When the (111) surface of Gd3YO6 (Ia-3) (on: anion) is calculated with r2SCAN, the E_ads(H) on an anion is 0.28 eV.
We ran r²SCAN+U on the (1 1 0) surface of CaFe₃Ti₄O₁₂ (Im3̄, no. 204) and found that its E_ads(H) on an anion is 0.02 eV.
We ran r²SCAN+U on the (0 1 0) surface of orthorhombic Gd₂TiO₅ (on: anion) and found that its E_ads(H) on an anion is 0.63 eV.
When the (100) surface of DyCrO3 (Pnma) (on: anion) is calculated with r²SCAN+U, the E_ads(H) on an anion is -0.39 eV.
We ran r2SCAN on the (0 1 0) surface of SrMo₂O₄(AsO₄)₂ (P2₁/c, no. 14) and found that its E_ads(H) on an anion is -0.54 eV.
When the (0001) surface of La₄MgMo₂O₁₂ (R3̄, no. 148) (on: anion) is calculated with r²SCAN+U, the E_ads(H) on an anion is -0.48 eV.
We ran r²SCAN+U with 4 eV on Mn on the (1 0 0) surface of orthorhombic thulium manganite (on: anion, u: Mn 4) and found that its E_ads(H) on an anion is -1.28 eV.
We ran r²SCAN+U on the (1 0 0) surface of nickel oxide (NiO) (Fm3̄m, no. 225) and found that its E_ads(H) on an anion is 1.15 eV.
We ran r²SCAN+U on the (0 0 1) surface of MgV₄O₈ (Imm2, no. 44) and found that its E_ads(H) on an anion is -0.78 eV.
When the (0 1 0) surface of alpha-strontium metatantalate is calculated with r2SCAN, the E_ads(H) on an anion is 1.26 eV.
We ran r²SCAN+U on the (1 0 0) surface of Ca₂CrO₄ (Pnma, no. 62) (on: anion) and found that its E_ads(H) on an anion is 0.28 eV.
We ran r2SCAN on the (0 0 1) surface of M'-yttrium tantalate (P2/c, no. 13) (on: anion) and found that its E_ads(H) on an anion is 1.15 eV.
We ran r²SCAN+U on the (131) surface of Li2Ni3MnO6 (C2) and found that its E_ads(H) on an anion is -1.46 eV.
We ran r²SCAN+U with 2 eV on V on the (120) surface of orthorhombic CaVO3 (Pnma) (on: anion, u: V 2) and found that its E_ads(H) on an anion is -0.90 eV.
We ran r2SCAN on the (011̄2) surface of Ba₄ZrRu₃O₁₂ (R3̄m, no. 166) and found that its E_ads(H) on an anion is -0.69 eV.
We ran r²SCAN+U on the (100) surface of Fe7Si4O16 (P21/c) (on: anion) and found that its E_ads(H) on an anion is -1.27 eV.
When the (1 1 0) surface of Rb₂NiO₂ (I4/mmm, no. 139) is calculated with r²SCAN+U, the E_ads(H) on an anion is -0.39 eV.
We ran r2SCAN on the (1 0 0) surface of ZrSnO₄ (Cmmm, no. 65) and found that its E_ads(H) on an anion is -0.70 eV.
We ran r²SCAN+U on the (1̄ 2 1) surface of LiMg₃VO₅ (Cm, no. 8) (on: anion) and found that its E_ads(H) on an anion is 0.50 eV.
We ran r²SCAN+U on the (110) surface of FeV2O6 (C2/c) and found that its E_ads(H) on an anion is -0.36 eV.
We ran r²SCAN+U on the (011) surface of Ca2NiTeO6 (P21/c) and found that its E_ads(H) on an anion is -0.43 eV.
We ran r2SCAN on the (2 2 1) surface of monoclinic Y₂MoO₆ (on: anion) and found that its E_ads(H) on an anion is -0.99 eV.
We ran r²SCAN+U on the (101̄4) surface of α-sodium ferrite (R3̄m, no. 166) and found that its E_ads(H) on an anion is -0.36 eV.
When the (10-12) surface of MnAs2O6 (P-31m) is calculated with r²SCAN+U, the E_ads(H) on an anion is -0.39 eV.